Calculated properties

aqueous [Sb(C3H2O4)(OH)(H2O)], seesaw, singlet, ligand bound by 2 carboxyl O; ligand, in any protonation state: malonate | B3LYP-D4/C-PCM with no outer waters | largest harmonic vibrational wave number ν̃ 3810 cm-1
bare C54-TiSi2(001), surface Ti atom (bonded to H and 8 Si; level with the adsorbate-free surface's top heavy atom) beside intact adsorbed AlEt3, coverage 0.64 per nm² | r²SCAN+rVV10 (remark: the thin slab distorts; the surface is metastable, as it has a lower form) | bond distance R(Ti–H) 2.19 Å | shortest Ti–Si bond length 2.56 Å | longest Ti–Si bond 2.86 Å
rearranged form of fluorinated wurtzite ZnO(10-10), with F, after replacing 1.5 O per nm² by 2 F each, reaction O(surface) + F2(g) → 2 F(surface) + 1/2 O2(g), 1.34 nm² cell | RPBE//r²SCAN+rVV10 (remark: not checked against measurements; a rebuilt layer, which a real surface needn't reach) | average reaction energy from zero to this coverage -4.03 eV
a-SiO2 terminated by OH at an areal density of 4.1 nm⁻², band of the O-H stretch of hydrogen-bonded OH bonded to Si (the 3rd highest in wavenumber of 3 such; one mode per cell) at the reacting site before the step O-H* + O-Hf(C5H5)(NMe2)2* → (O)2Hf(C5H5)(NMe2)* + HNMe2 (earlier: HfCp(NMe2)3 binds at O-H and loses NMe2 as HNMe2), lateral cell size 1.5 nm² | r²SCAN+rVV10 (remark: not checked against measurements; one small patch, and a learned potential made the glass) | I_IR per cell (E ⊥ surface) 380 km/mol
a-HfO2 with an OH site density of 6.7 sites/nm², reaction [I]* + Hf(NMe2)4 → NMe2* + [I]Hf(NMe2)3 (Hf(NMe2)4 = tetrakis(dimethylamido)hafnium) at a full inhibitor layer of iodoethane (bound by EtI → C2H5* + I*; 1.7 per nm²), less one molecule per cell,, lateral cell area: 1.19 nm² | r²SCAN+rVV10 (remark: not checked against measurements; one patch of a glass that a learned potential made; other bonds change too; the separated products may be too high) | ΔE_rxn (separated reactants → separated products) -0.69 eV
the gas-phase reaction Fe(C2Me2)(CO)4 → Fe(CO)4 + butyne, C2Me2: 2-butyne, butyne: 2-butyne | a collision-limit estimate on ωB97M-V//PBE0-D3(BJ) (remark: not checked against measurements; unsure, as CCSD(T) disagrees; a ground state's spin is unsure) | common logarithm of an upper bound on the high-pressure-limit rate constant in s⁻¹ at 200 °C 9.0 | common logarithm of an upper bound on the high-pressure-limit rate constant in s⁻¹ at 300 °C 10.9 | common logarithm of an upper bound on the high-pressure-limit rate constant in s⁻¹ at 400 °C 12.2
Ca5Pt2 [C2/c], r2SCAN structure, axes b < c < a | PBEsol + Boltzmann transport with a constant mean free path (remark: the same calculation in r2SCAN missed its lab check) | Hall carrier density at 295 K from the absolute value of the average Hall coefficient 1.31 ×10²² cm⁻³ | 295 K Hall mobility per nm of MFP 1.66 cm²/Vs
amorphous Ga2O3 containing an Cl_i defect, site where it relaxes to chloride at q = -1, with Cl–Ga bonds of 2.24 and 2.67 Å, Fermi level at the CBM, referenced to ½Cl2 | HSE06 (relaxed in HSE06) (remark: a learned potential made the glass; not checked against measurements; one site in one model) | ΔE_f (charge -1) -1.18 eV
amorphous multicomponent oxide with In, Ga and Zn cations in a mole ratio of 3:2:1, O atom (neighbours Ga at 1.83 Å (which has 4 O), Zn at 2.06 Å (4 O), In at 2.14 Å (5 O), Zn at 2.16 Å (5 O); 2.58 Å from the defect) at an O vacancy (charge +2; the missing O was bonded to 2 In and 1 Ga; nearest metals In at 2.2 Å, Ga at 2.3 Å, In at 2.6 Å, In at 3.0 Å and Ga at 3.4 Å) | r²SCAN (remark: such values missed their lab check; a learned potential made the glass) | ¹⁷O quadrupolar coupling constant C_Q 2.58 MHz | EFG asymmetry parameter η 0.62
tetragonal (P42/nmc) phase of HfO2 with cation-site Ta on 6.25% of cation sites and anion-site N on 3.12% of anion sites, zero pressure, one Hf30Ta2O62N2 SQS | r²SCAN+rVV10 (remark: not checked against measurements; the tetragonal cell is distorted, and is tetragonal only on average) | isotropic aggregate bulk modulus, (K_V + K_R)/2 95 GPa | VRH shear modulus 43 GPa
NH2 on the 2×1 Ge(100) surface, each dimer half OH- and half H-terminated, with the OH ends all on one side of the row, adsorbed without dissociation, 0.78/nm² | ωB97M-V//r²SCAN+rVV10 (remark: not checked against measurements; at best metastable, as a reacted form is lower in r2SCAN+rVV10; a bond of the surface opens) | adsorption energy E_ads (negative = exothermic) -1.65 eV
β-Si3N4(0001) with 6.0 OH and 6.0 NH per nm², after F-for-OH exchange at 4.0 per nm², lateral cell area of 1.50 nm² | r²SCAN+rVV10 (remark: the starting surface has a lower form) | avg. Bader partial charge, added F on 1 Si -0.88 e | average F–Si bond length of added F bonded to 1 Si 1.594 Å
gaseous GaMe(tBu)⁻, singlet, anion of: (tert-butyl)(methyl)gallium | ωB97X-D3(BJ) | zero point energy (ZPE) 4.180 eV
In2O3 with an amorphous structure, H on metal at an O vacancy holding one H (charge +1) | LAK on r²SCAN geometries (remark: such values missed their lab check, which had only other elements; a learned potential made the glass; some sites include a lasting rearrangement of the glass) | magnitude of the ²H NQCC C_Q, 12-site average 0.047 MHz | unsigned quadrupolar coupling C_Q of the ²H nucleus, lowest value among 12 sites 0.028 MHz | max. absolute ²H QCC (C_Q, 12 sites) 0.068 MHz | 1σ dispersion in the magnitude of C_Q (e²qQ/h) for ²H over 12 sites 0.011 MHz
amorphous In-Ga-Zn oxide (In:Ga:Zn = 3:1:1), In atom (bonded to 6 O; 3.82 Å from the defect) at interstitial H (charge +1; as a hydroxyl; nearest metals Ga at 2.4 Å, Zn at 2.7 Å, Zn at 2.8 Å, Zn at 2.9 Å and Ga at 3.0 Å) | HSE06 on r²SCAN geometries (remark: such values missed their lab check, which had only other elements; a learned potential made the glass) | ¹¹⁵In quadrupolar coupling constant C_Q 209 MHz
the gas-phase dissociative electron attachment e⁻ + VI3 → VI2⁻ + I | B2GP-PLYP-D3(BJ)//ωB97X-D3(BJ) (remark: not checked against measurements; an electronic state is unsure) | reaction threshold energy from thermochemistry at 0 K 0.13 eV